Simulation summary

Formula  Space group  Case  Functional  Remark  Result
InScAl3N5  R3m, #160  +1.2% uniaxial strain along [0001]  HSE  -  theoretical band-gap energy 2.63 eV
La2CuZn  Pmm2  -  r²SCAN  -  mean atomic volume 24.5 A^3/atom
Cs2TiF4Cl2  C2/m, #12  -  HSE  -  theoretical minimum direct energy gap 5.072 eV
MgTiGa6  P4/mmm, #123  -  r²SCAN  -  E_f -0.17 eV atom⁻¹
Sr2AlSbO6  I4/m  -  GGA-PBEsol  -  E_f -2.61 eV atom⁻¹
Cd2Mg2SeTe3  R3m, #160  -  GGA-PBEsol  without LO-TO splitting  maximum zone-center phonon frequency (no LO-TO splitting) 271 cm⁻¹
SrYO4  Cm  -  r²SCAN  doubtful: a missing or small moment may come from starting with too little spin, or none; without LO-TO splitting  maximum zone-center phonon frequency (no LO-TO splitting) 1027 cm⁻¹
B11 TiAg  -  -  r²SCAN  -  wavenumber of the lowest-lying optical phonon at the Brillouin zone centre (negative if imaginary) 92.41 cm⁻¹